| Crystal | Space group | System | Theory | Calculated band gap E_g [eV] |
|---|---|---|---|---|
| tetragonal BiScNa2Sb | P4/nmm | P = 1 GPa | DFT (LDA) | 0.00 |
| monoclinic VMn3Li2O8 | C2/m | - | DFT-PBE | 0.00 |
| rhombohedral ZnK4SbAs | R3m | - | HSE06@PBE | 1.27 |
| MgCd5Se3Te3 | P3m1 | +0.5% uniaxial strain along [0001] | HSE06@PBE | 1.02 |